Computed values

Crystal & Symmetry & System & Method & Remark & Result \\
\hline
BaLaTe4 & Pmma & (201) surface & r2SCAN & - & E$_{surf}$ 0.33 J/m² \\
In3 S6 Y1 & P2$_1$/m & - & r2SCAN & - & V/N 21.7 Å3/atom \\
Al16 O48 Sb15 Sc1 & R3 & - & optB86b-vdW & - & V/N 14.0 Å3/atom \\
Mo1 N2 Zn1 & P6$_3$mc & - & r2SCAN & - & theoretical direct band gap 1.46 eV \\
β-CuSe & - & - & PBEsol & - & compression modulus 76 GPa \\
(11-1) Ba8 O32 Sr7 W1 surface & P1 & - & r2SCAN & - & E$_{surf}$ 0.29 J/m² \\
Nb1 Te4 Zr1 & C2/m & - & r2SCAN & - & compression modulus 21 GPa \\
O2 Rb2 & Immm & - & HSE06 & - & theoretical band-gap energy 3.40 eV \\
(110) Pt1 Ra1 Si3 surface & I4mm & - & r2SCAN & - & E$_{surf}$ 0.77 J/m² \\
EuZn5 & P6/mmm & (11-21) surface & r2SCAN+rVV10 & - & work function φ 3.77 eV \\
Ca4 Ge1 N4 & P2$_1$/c & Ag$_\text{i}$ & r2SCAN, against HSE06's band edges & - & donor level below the CBM 0.78 eV; depth of the deepest CTL from the closest band edge 0.78 eV \\
Er2MnIr3 & P63/mmc & - & r2SCAN & - & V/N 17.4 Å3/atom \\
Ba2 O18 Ru7 & P-1 & - & r2SCAN+U & - & formation energy -1.39 eV per atom \\
(111) Ni1 Rh2 Ti1 surface & P4/mmm & - & r2SCAN & - & ΔE_H$_2$O* (r2SCAN) -0.80 eV; ΔE_NH$_3$* (r2SCAN) -1.03 eV; E$_{ads}$(H$_2$O) − E$_{ads}$(NH$_3$) (r2SCAN) 0.233 eV \\
In2 P4 Sn1 Zn1 & I-4 & - & HSE06 & - & theoretical direct band gap 1.46 eV; bandgap calculated with spin–orbit coupling (SOC) 1.42 eV \\
Bi1 S3 Sc1 & Pnma & against: InP & G₀W₀@r2SCAN & - & theoretical QP gap at the G0W0 level 2.37 eV \\
(11-20) O1 Zn1 surface & - & - & r2SCAN+rVV10 & - & E$_{surf}$ 1.36 J/m² \\
B2 Ir3 Y1 & P6/mmm & - & LDA & - & ρ$_{calc}$ 14.68 g/cm3; energy relative to the most stable decomposition products 3 meV per atom; density of states at the Fermi energy 0.28 per eV per atom \\
ScIn & P4/mmm & (211) surface & r2SCAN+rVV10 & - & E$_{surf}$ 1.37 J/m² \\
Ca1 Mg5 P4 & P-3m1 & H$_\text{i}$ & the study of a defect (r2SCAN, against HSE06's band edges) & - & formation energy of the defect with the Fermi level at mid-gap, under growth conditions that favour it 1.62 eV \\
B4 Fe1 & Pnnm & - & r2SCAN & another defect is cheaper & energy cost of the most favourable interchange of two atoms of different species 3.16 eV \\
Cd8 Mg7 Se8 Sr1 Te8 & P1 & - & HSEsol & - & V/N 30.7 Å3/atom \\
Heusler Ni$_2$TiIn & - & - & r2SCAN, from the Fermi surface & - & average plasma frequency ω$_p$ 3.96 eV \\
Ga2TiO5 & Cmcm & - & HSE06 & - & theoretical direct band gap 4.72 eV \\